DFT results

Within PBEsol + dilute-defect thermodynamics, rhodium silicide (Pnma) (off-stoichiometric, +0.2 at.% Rh) (remark: the same calculation in r2SCAN missed its lab check on diffusion in compounds) is found to have an effective activation energy for diffusion via Si vacancies along the b axis at 300 °C (formation + migration) of 1.63 eV, an effective activation energy for diffusion via Rh interstitials along the b axis at 300 °C (formation + migration) of 2.52 eV and an effective activation energy for diffusion via Si interstitials along the b axis at 300 °C (formation + migration) of 4.97 eV.
Within r2SCAN + dilute-defect thermodynamics, calcium monosilicide (Cmcm) (off-stoichiometric, +0.2 at.% Ca) (remark: this method missed its lab check on diffusion in compounds; a lower path may exist; uses lower magnetic states in which it wasn't relaxed) is found to have an effective activation energy for diffusion via Si vacancies along the b axis at 300 °C (formation + migration) of 3.62 eV, an apparent b-axis diffusion activation energy at 300 °C, Ca antisite–vacancy complex mechanism, formation plus migration of 2.62 eV, an apparent b-axis diffusion activation energy at 300 °C, Si antisite–vacancy complex mechanism, formation plus migration of 8.52 eV, an effective activation energy for divacancy-mediated diffusion along the b axis at 300 °C (formation + migration) of 4.68 eV, an effective activation energy for diffusion via Ca interstitials along the b axis at 300 °C (formation + migration) of 3.95 eV and an effective activation energy for diffusion via Si interstitials along the b axis at 300 °C (formation + migration) of 4.68 eV.